First-principles data

MS1 run on Ba1 In2 Pt1 Rh1 in P4/nmm, tetragonal, neutral Rh-site vacancy, pure-element reservoirs, 30-atom supercell (remark: doubtful: it includes the strain energy of another functional's geometry) finished: formation energy E_f = 0.5 eV
DFT-r2SCAN run on Sb3 Ti5, (101)-oriented slab, about 7 Å thick, with niobium in place of the outermost titanium finished: work function Φ = 4.0 eV
DFT-PBEsol run on FrTl2In in P21/m finished: DOS within ~0.4 eV of E_F = 0.496 states/eV per atom
DFT (LDA) run on Au1 Ni2 Pt3 in P4/mmm, tetragonal, (110) facet, 7.7 Å thick (remark: doubtful: it includes the strain energy of another functional's geometry) finished: surface formation energy = 2.5 J m⁻²